SbOF<sub>3</sub> [Cmcm, No. 63] by r2SCAN+rVV10 → formation energy per atom -2.16 eV per atom
NbPd<sub>2</sub>Cu<sub>2</sub> [C2/m, No. 12] by DFT-r2SCAN → formation energy per atom -0.22 eV per atom
Sc8GaSn2 [C2/m] by DFT-r2SCAN → formation energy per atom -0.40 eV per atom
CaLaCrWO<sub>6</sub> [Pc, No. 7] by r2SCAN+U → formation energy per atom -2.88 eV per atom
Rb2MoSe2S [C2/m] by r2SCAN+rVV10 → formation energy per atom -1.06 eV per atom
K<sub>3</sub>Hg<sub>2</sub> [Immm, No. 71] by DFT-r2SCAN → formation energy per atom -0.19 eV per atom
NaAgCl<sub>5</sub> [C2/c, No. 15] by r2SCAN+rVV10 → formation energy per atom -0.84 eV per atom
Mg<sub>2</sub>IrSn<sub>2</sub> [C2/m, No. 12] by DFT-r2SCAN → formation energy per atom -0.29 eV per atom
Ag<sub>3</sub>SeF [P2<sub>1</sub>/c, No. 14] by DFT-r2SCAN → formation energy per atom -0.57 eV per atom
CrPd<sub>5</sub>Ag<sub>2</sub> [I4/mmm, No. 139] by DFT-r2SCAN → formation energy per atom -0.11 eV per atom
Ti<sub>4</sub>CoGa<sub>3</sub> [P4/mmm, No. 123] by DFT-r2SCAN → formation energy per atom -0.45 eV per atom
CsZnGaAs2 [C2/m] by r2SCAN+rVV10 → formation energy per atom -0.49 eV per atom
BaSrAu4 [P6/mmm] by DFT-r2SCAN → formation energy per atom -0.80 eV per atom
Ba<sub>4</sub>LaNb<sub>3</sub>O<sub>12</sub> [Fmm2, No. 42] by DFT-r2SCAN → formation energy per atom -3.13 eV per atom
Rb<sub>2</sub>KCoF<sub>6</sub> [C2/m, No. 12] by r2SCAN+U → formation energy per atom -2.75 eV per atom
Fr<sub>2</sub>PdH<sub>4</sub> [P4<sub>2</sub>/mnm, No. 136] by r2SCAN+rVV10 → formation energy per atom -0.31 eV per atom